Computed values

* Ti6Bi2P, film, in (10-10) orientation,, around 12 Å in thickness, indices relative to the ordered structure's axes, outermost Ti exchanged for Sc: DFT (PBEsol) density of states within about 0.2 eV of the Fermi energy 0.945 states/eV per atom, spin polarisation near the Fermi level -3.87 %, maximum spin magnetic moment on a single atom 0.177 μB
* CdHg5STe5 [Cm], neutral H_i defect, 36-atom cell, chemical potentials of the pure elements: DFT-LDA (remark: doubtful: it includes the strain energy of another functional's geometry) formation energy E_f 0.15 eV
* Sr8RhAu2 [C2/m]: DFT (PBEsol) frequency of the lowest Γ-point optical mode (negative values denote imaginary frequencies) 22.10 cm^-1
* Zr5TiN6 [C2/m], neutral V_Zr defect (site 3 of 3), 36-atom cell, chemical potentials of the pure elements: r²SCAN+SOC (remark: doubtful: it includes the strain energy of another functional's geometry) formation energy E_f 2.68 eV
* HfSnS2Te2 [Cm], neutral Sn vacancy (next to 2 S and 4 Te), 36-atom cell, from the pure elements: r²SCAN+SOC (remark: doubtful: it includes the strain energy of another functional's geometry) formation energy E_f 1.72 eV
* Bi2PoSe2 [R3m], freestanding sheet, 1-layer-thick film: r²SCAN+rVV10 (remark: doubtful) ionization potential 6.14 eV
* SnGe11 [R3], Sb_Sn defect, 1 of 4 replaced: PBEsol+D3 (remark: doubtful: it includes the strain energy of another functional's geometry) substitutional energy 0.43 eV
* Fe2Al [P-3m1]: r2SCAN meta-GGA formation energy -0.23 eV atom⁻¹
* Ir3InAl2(110) surface [P4/mmm], 8.4 Å thick film: HSE06 hybrid DFT density of states within about 0.2 eV of the Fermi energy 0.455 states/eV per atom
* Rb4HClBr2 [P2/m]: DFT (PBEsol) (remark: doubtful) hole eff. mass (directional harmonic avg.) 4.026 mₑ
* Ti4GaN2 [Cmcm], Al_Ga defect, 1 of 6 replaced: r2SCAN meta-GGA density of states within about 0.4 eV of the Fermi energy 0.450 states/eV per atom
* CdZnGeO4 [Imma], In_Zn defect, 1 of 4 replaced: DFT-LDA (remark: doubtful: it includes the strain energy of another functional's geometry) substitutional energy 0.55 eV
* Cu2SnS2Se [Cmc21]: HSE06 hybrid DFT calculated band gap E_g 0.65 eV
* NbVAu [Cmmm]: DFT-LDA (remark: doubtful: it includes the strain energy of another functional's geometry) Nb2Au–V2Au mixing energy (Fmmm endmembers as reference) 22.07 meV atom⁻¹
* Zr4VCN4 [Cm]: r2SCAN meta-GGA cell length a 5.556 Å, b-axis lattice constant 3.209 Å, lattice parameter c 13.06 Å
* FeRhNi2(100) surface [I4/mmm], 5.3 Å thick film: PET-OMat-S (machine-learned potential) surface energy σ 2.32 J/m^2
* Co4Pd8NiPt3 [R3m]: SOGGA11 density of states within about 0.4 eV of the Fermi energy 1.240 states/eV per atom, spin polarisation near the Fermi level -38.66 %, maximum spin magnetic moment on a single atom 1.961 μB
* CaAuBi2(100) surface [P4/nmm], 11.7 Å thick film: DFT-LDA work function φ 4.05 eV
* Fe2CoB2(101) surface [P4/mbm], 3.8 Å thick film: BEEF-vdW density of states within about 0.2 eV of the Fermi energy 0.826 states/eV per atom, spin polarisation near the Fermi level -31.70 %, maximum spin magnetic moment on a single atom 2.297 μB
* Sn4GeSi9 [Cm], neutral Sn vacancy (site 4 of 4), 42-atom cell, from the pure elements: WC (remark: doubtful: it includes the strain energy of another functional's geometry) formation energy E_f 1.42 eV
* TiMnSb(010) surface [Pnma], 5.7 Å thick film: DFT-LDA (remark: doubtful) work function φ 4.30 eV
* ordered BaSi0.75Ge2.25 [Cm]: PET-MAD-S 1.6 (machine-learned potential) bulk modulus B 25 GPa
* VBr2 [P-3m1]: r²SCAN+D3(BJ) (remark: not the ground state) calculated largest spacing between adjacent energy levels near the Fermi level 2.125 eV, calculated highest occupied to lowest unoccupied eigenvalue gap 2.125 eV
* LiRhS2 [P-3m1]: r2SCAN meta-GGA volume per atom 15.6 Å^3/atom